{"formula": "α-quartz SiO2", "case": "Tc atom occupying a Si lattice site, charge +2, spin 1/2, about C2 symmetry, nucleus: Si with 4 O at 1.58 to 1.74 Å, 3.28 Å from the atom with the most spin, mean of 2 alike", "xc": "HSE06", "remark": "the isotropic part lacks core polarization", "²⁹Si Fermi contact term [MHz]": -2.84, "anisotropic part b of the silicon-29 hyperfine interaction (where A∥ = a + 2b) [MHz]": -0.90}
{"formula": "reduced-density amorphous InGaZnO4 (ρ = 5.53 g cm⁻³)", "case": "O atom (bonded to 2 In, 1 Ga and 1 Zn at 1.84 to 2.32 Å), defect-free, quenched sample 2", "xc": "LAK on r2SCAN geometries", "remark": "such values missed their lab check; a learned potential made the glass", "¹⁷O quadrupolar coupling constant C_Q [MHz]": 3.67}
{"formula": "hcp Ru(10-11) with one adsorbed N atom per cell", "case": "cut with its top layer 0.34 Å above the next, 105 Å² surface cell", "xc": "PBEsol + Boltzmann transport", "remark": "the same calculation in r2SCAN missed its lab check", "diffusivity of surface scattering, 1 - p (0 if perfectly specular)": 0.676, "dρ/d(1/t) per surface in the thick-film limit, averaged over transport directions [μΩ cm nm]": 6.12, "Δρ·d per surface, thick-film limit, I ∥ [1-210] [μΩ cm nm]": 5.65, "Δρ·d per surface, thick-film limit, I ∥ [10-1-2] [μΩ cm nm]": 6.59, "diffuse surface scattering cross section per defect [Å²]": 16.5, "surface-defect resistivity increase times thickness, referred to the clean surface, per 1 nm⁻² of defects [μΩ cm nm]": 1.50}